Computed values

Within r2SCAN+D4, Cl5O3PS in Cm, #8 is found to have a calculated energy gap of 3.56 eV.